substitutional Cu at a top-layer Si site of the Si-terminated tetragonal MoSi2(112) surface
functional: r2SCAN+rVV10 on rescaled rev-vdW-DF2 geometries
remark: the same calculation in rev-vdW-DF2 missed its lab check on pure metals; metastable, as the impurity lies lower away from the site
substitutional formation energy E_form (Cu supplied by solid copper, Si removed to solid silicon): 0.85 eV
ΔE_seg (this site minus the equivalent site at 4.4 Å depth): -0.94 eV

bromine incorporated at one Si lattice site 4.4 Å beneath the Si-terminated (112) surface of WSi2 (tetragonal)
functional: r2SCAN+rVV10 on rescaled rev-vdW-DF2 geometries
remark: the same calculation in rev-vdW-DF2 missed its lab check on pure metals
E_sub (Br from HBr(g) − ½H2(g), Si to Si(s)): 4.44 eV

F substituting for one Nb atom at a depth of 4.6 Å in Nb(110), structural relaxation displaces fluorine from the site
functional: BEEF-vdW on rescaled rev-vdW-DF2 geometries
remark: the same calculation in rev-vdW-DF2 missed its lab check on pure metals
E_sub (F from HF(g) − ½H2(g), Nb to Nb(s)): 1.97 eV

C substituting for one Ru atom at a depth of 0.3 Å in Ru(10-11), structural relaxation displaces carbon from the site
functional: r2SCAN+rVV10 on rescaled rev-vdW-DF2 geometries
remark: the same calculation in rev-vdW-DF2 missed its lab check on pure metals
substitutional defect formation energy (μ_C from gaseous CH4 minus 2 H2, μ_Ru from bulk solid Ru): 2.44 eV
ΔE_seg (this site minus the equivalent site at 4.4 Å depth): -2.34 eV

Ge in place of one Al atom 4.3 Å below the Al/Rh-terminated RhAl(110) surface
functional: BEEF-vdW on rescaled rev-vdW-DF2 geometries
remark: the same calculation in rev-vdW-DF2 missed its lab check on pure metals
substitutional formation energy E_form (Ge supplied by solid germanium, Al removed to solid aluminum): 1.60 eV

C substituting for one W atom at a depth of 4.4 Å in W(110), structural relaxation displaces carbon from the site
functional: r2SCAN+rVV10 on rescaled rev-vdW-DF2 geometries
remark: the same calculation in rev-vdW-DF2 missed its lab check on pure metals
substitutional defect formation energy (μ_C from gaseous CH4 minus 2 H2, μ_W from bulk solid W): 4.72 eV

one Br-for-Al substitution 5.3 Å deep in Al3Ta(110) with Al termination
functional: BEEF-vdW on rescaled rev-vdW-DF2 geometries
remark: the same calculation in rev-vdW-DF2 missed its lab check on pure metals
E_sub (Br from HBr(g) − ½H2(g), Al to Al(s)): 4.07 eV

Cu_Rh in RhSi(011) (structure type MnP, Si termination, depth 3.3 Å), c > a > b cell setting
functional: rev-vdW-DF2
remark: this method missed its lab check on pure metals
substitutional formation energy E_form (Cu supplied by solid copper, Rh removed to solid rhodium): 1.46 eV

single In-for-Si substitution in the terminating Si plane of IrSi(011), c > a > b cell setting
functional: BEEF-vdW on rescaled rev-vdW-DF2 geometries
remark: the same calculation in rev-vdW-DF2 missed its lab check on pure metals
substitutional incorporation energy (In source: gaseous InH3 minus 3/2 H2, Si sink: crystalline Si): -1.43 eV

In in place of one Si atom 0.6 Å below the Co/Si-terminated CoSi(100) surface, In relaxes off the site
functional: RPBE on rescaled rev-vdW-DF2 geometries
remark: the same calculation in rev-vdW-DF2 missed its lab check on pure metals; the clean slab may be magnetic
substitutional incorporation energy (In source: gaseous InH3 minus 3/2 H2, Si sink: crystalline Si): -0.52 eV

H substituting for one Cu atom at a depth of 3.5 Å in Al-terminated θ-CuAl2(001), H sits at the side of the vacancy, whose formation is included
functional: RPBE on rescaled rev-vdW-DF2 geometries
remark: the same calculation in rev-vdW-DF2 missed its lab check on pure metals
substitution energy (H taken from gaseous ½ H2, Cu returned to solid Cu): 1.56 eV

Ni in place of one Mo atom 2.4 Å below the Si-terminated Mo3Si(110) surface
functional: BEEF-vdW on rescaled rev-vdW-DF2 geometries
remark: the same calculation in rev-vdW-DF2 missed its lab check on pure metals
E_sub (Ni replacing Mo, vs. solid Mo and FM solid Ni): 0.68 eV
ΔE_seg (this site minus the equivalent site at 4.1 Å depth): -0.44 eV

Al substituting for one Rh atom at a depth of 1.8 Å in Rh(100)
functional: RPBE on rescaled rev-vdW-DF2 geometries
remark: the same calculation in rev-vdW-DF2 missed its lab check on pure metals
substitutional formation energy E_form (Al supplied by solid aluminum, Rh removed to solid rhodium): -1.96 eV
ΔE_seg (this site minus the equivalent site at 3.7 Å depth): -0.28 eV

Si-terminated C54 TiSi2(111) slab with Ru substituted at one Si site 3.1 Å below the surface, axis convention a < b < c
functional: RPBE on rescaled rev-vdW-DF2 geometries
remark: the same calculation in rev-vdW-DF2 missed its lab check on pure metals; the clean surface is partly reconstructed
substitutional formation energy E_form (Ru supplied by solid ruthenium, Si removed to solid silicon): 0.56 eV
ΔE_seg (this site minus the equivalent site at 4.4 Å depth): -0.38 eV

Cu in place of one Co atom 2.1 Å below the Al/Co-terminated CoAl(110) surface
functional: rev-vdW-DF2
remark: this method missed its lab check on pure metals
formation energy of substitutional Cu on the Co site, referenced to solid Cu and ferromagnetic solid Co: 0.57 eV
ΔE_seg (this site minus the equivalent site at 4.1 Å depth): -0.43 eV

Cl in place of one Si atom 1.9 Å below the Si-terminated TaSi2(10-12) surface, Cl relaxes off the site
functional: BEEF-vdW on rescaled rev-vdW-DF2 geometries
remark: the same calculation in rev-vdW-DF2 missed its lab check on pure metals; a host atom moved far off its site; metastable, as a structure with a displaced host atom lies lower
E_sub (Cl from HCl(g) − ½H2(g), Si to Si(s)): 2.04 eV
ΔE_seg (this site minus the equivalent site at 4.2 Å depth): -1.59 eV